Simulation summary

At the HSE06 level, aluminum substituting for hafnium adjacent to hydrogen in an interstitial position (Al_Hf–Hᵢ) in monoclinic HfO₂ (P2₁/c, No. 14) shows a binding energy for EF at midgap (positive means attraction) of 0.79 eV, a binding energy for EF at the CBM (positive means attraction) of 0.03 eV and a binding energy for neutral defects (positive means attraction) of 5.39 eV.

According to r²SCAN+rVV10 with HSE06 band edges, interstitial Ru in 2H-WS2 (P63/mmc) has an unpaired electron count at charge +2 of 0.00, an unpaired electron count at charge -1 of 1 and an unpaired electron count at charge -2 of 0.00.

At the r2SCAN level, a neutral Y vacancy in Y5Ge4 (Cmce) (site 4a at 0 0 0, Y-rich) shows a formation energy E_f of 2.71 eV.

At the r²SCAN with HSE06 band edges level, beryllium substituting for boron (Be_B) in B₂CS (I4̄2d, No. 122) (at the allowed chemical potentials that minimize its formation energy) shows a formation energy (EF = Eg/2) of 1.91 eV.

At the r²SCAN+rVV10 level, the (0 0 1) InAsS₃ surface (Pnma, No. 62) (top layer S, then As) shows an E_surf of 0.16 J m⁻².

According to r²SCAN with HSE06 band edges, lithium in an interstitial position (Liᵢ) in paratellurite (TeO₂) (at the allowed chemical potentials that minimize its formation energy) (remark: further charges may be stable) has a formation energy (EF = Eg/2) of 0.93 eV.

According to HSE06, phosphorus substituting for tellurium adjacent to a cadmium-site vacancy (P_Te–V_Cd) in zinc blende CdTe (remark: P_Te–v_Cd can rearrange into a lower defect) has a binding energy for EF at the CBM (positive means attraction) of -1.06 eV.

According to r²SCAN with HSE06 band edges, Co on Al's site in Ca3AlP3 (Pnma) has a 0–0 transition energy for electron capture starting from charge state 0 of 0.98 eV, a Franck–Condon shift for electron capture at charge 0 of 0.30 eV, an average phonon energy ⟨ħω⟩ for electron trapping at a defect of charge 0 of 32 meV, a lower-bound Huang-Rhys factor for capture of an electron by the defect with charge 0 of 9.3, a classical NMP barrier (e⁻ capture, initial charge state 0) of 0.40 eV and a peak photon energy emitted if electron capture by the 0 charge state is radiative of 0.69 eV.